Computed values

Q: What does PBEsol (partly with r2SCAN force constants) + T-matrix and Boltzmann transport give for a Zr atom occupying an In lattice site (Zr_{In}) in ZnInGaO4 (R3m, #160) (ordered cell, q = +1, no phonon-electron scattering, n_def = 1e20 cm⁻³, isotropic average) (remark: the same calculation in r2SCAN missed its lab check on dopants that give free carriers; the defect's scattering is probably a little low; the change in the bonds probably reaches beyond the atoms calculated; the real, disordered material conducts heat much less well)?
A: The lattice thermal conductivity at 200 K is 37.8 W/(m K), the lattice thermal conductivity at 400 K is 15.6 W/(m K) and the lattice thermal conductivity at 600 K is 9.77 W/(m K).

Q: What does r2SCAN+rVV10 give for the reaction O-H* + MoCl5 → O-MoCl4* + HCl at a full inhibitor layer of CF3COOH (bound by CF3COOH + OH* → C2O2F3* + H2O; 3.4 per nm²), less one molecule per cell, on amorphous SiO2 film surface with an areal OH density of 4.1/nm² (in-plane cell area 1.45 nm²) (remark: not checked against measurements; one patch of a glass that a learned potential made; the slab has a lower form)?
A: The transition-state energy (relative to the separated reactants) is 0.34 eV, the activation barrier (from the adsorbed state) is 1.07 eV, the shift of the transition-state energy by the inhibitor (inhibited less uninhibited surface, each at its best site) is 0.75 eV, the reaction energy (from the separated reactants to the adsorbed products) is 0.01 eV and the reaction energy (from the separated reactants to the separated products) is -0.01 eV.

Q: What does PBEsol give for monoclinic HfO2 (P21/c) (lattice-matched to the polar phase's (101) plane under +3% biaxial strain, in its own preferred orientation by energy) (remark: not checked against measurements)?
A: The shortest edge of the pseudocubic cell is 4.982 Å, the middle edge of the pseudocubic cell is 5.119 Å and the longest edge of the pseudocubic cell is 5.168 Å.